First-principles data

ordered Si₀.₅Ge₀.₂₅Sn₀.₂₅ (P3m1, trigonal), under uniaxial strain of -0.8% in the [112̄0] direction
functional: GGA-PBEsol
average lateral strain: 0.177 %

In₂GaAlSe₆ (R3, rhombohedral), under uniaxial strain of -1.5% in the [112̄0] direction
functional: GGA-PBE
average lateral strain: 0.534 %

γ-tin difluoride (P4₁2₁2, tetragonal), under uniaxial strain of +1.5% in the [001] direction
functional: GGA-PBEsol
average lateral strain: -0.351 %

AlBNP (P6̄m2, hexagonal), under uniaxial strain of +2% in the [112̄0] direction
functional: PBE+D3(BJ)
average lateral strain: -0.389 %

ordered HgSe₀.₅Te₀.₅ (P3m1, trigonal), under uniaxial strain of +1% in the [112̄0] direction
functional: GGA-PBEsol
average lateral strain: -0.367 %

Ca₂Hg₃Ge (R3̄m, rhombohedral), under uniaxial strain of +1% in the [112̄0] direction
functional: GGA-PBE
average lateral strain: -0.372 %

AlBN₂ (P3m1, trigonal), under uniaxial strain of -1% in the [112̄0] direction
functional: GGA-PBEsol
average lateral strain: 0.248 %

ordered Si₀.₅Ge₀.₅ (P3m1, trigonal), under uniaxial strain of +0.5% in the [11̄00] direction
functional: LDA
average lateral strain: -0.086 %

HfNbP₂ (P6̄m2, hexagonal), under uniaxial strain of +1.5% in the [11̄00] direction
functional: GGA-PBEsol
average lateral strain: -0.449 %

NaBa4Bi3O (I4/mcm), +3% uniaxial strain along [001]
functional: GGA-PBEsol
average lateral strain: -0.903 %

ordered Ga₀.₅Al₀.₅P (P3m1, trigonal), under uniaxial strain of +3% in the [0001] direction
functional: LDA
average lateral strain: -0.530 %

Ti₂NbTa₂C₅ (R3m, rhombohedral), under uniaxial strain of -3% in the [11̄00] direction
functional: GGA-PBEsol
average lateral strain: 0.723 %